We ran r2SCAN on C at the asymmetric 61.9° grain boundary (1 -5 5)/(-7 -1 1) (Σ17) in fluorite CoSi2 (lowest-energy configuration from the search, coverage 3.96 nm⁻²) (remark: not checked against measurements; a lower structure may exist) and found that its average ΔE_seg per solute relative to the lowest-energy bulk site in CoSi2 (negative values favor segregation) is -1.22 eV.
When the aqueous cleavage of the Sc-N bond of Sc(OH)2(H2O)-NHSc(OH)2(H2O) (a cluster model of ScN) by HF with H3O⁺ (3 further explicit waters, etchant at 1 mol/L, its parts already together, a path on which the metal first binds the new group) is calculated with r2SCAN-D4/SMD//B3LYP-D4 (remark: this method missed its lab check; the change with temperature is unreliable; the metal has fewer neighbors than in many solids, so may react far more easily than its film; the metal may hold too few waters; ωB97M-V's barriers on metals are below measured ones; forms with a further bridge, which can be much lower, were left out), the log10 of the reaction rate per bond in 1/s from the Eyring equation at 80 °C with the preassociated etchant complex at 1 M is 7.0.
We ran rev-vdW-DF2 on the band of the antisymmetric Hf-Cl stretch of Cl bonded to Hf (mixed with the antisymmetric In-O stretch of O bonded to Hf and three In; the higher in wavenumber of 2 such; one mode per cell) at the reacting site after the step O-H* + HfCl4 → O-HfCl3* + HCl on bixbyite In2O3(111) hydroxylated to 3.4 bridging OH groups per nm² (cell covering 1.8 square nanometres) (remark: not checked against measurements; noisy force constants; the product may have lower forms; less sure, as it couples to atoms that were held) and found that its IR intensity per cell from the dynamic dipole normal to the surface is 0.0 km/mol.
We ran r2SCAN+rVV10 on the reaction BH2* + H* → BH* + H2(g) (elimination from an adsorbed fragment; the group's H leaves with the other site's H) at two neighbouring atoms of a step's edge (Si-BH2 and Si-H) on otherwise hydrogen-covered silicon (001)-(2×1) surface with SB steps in the nonrebonded configuration (cell cross-section 4.73 nm² parallel to the surface) and found that its ZPE correction to Ea is -0.12 eV.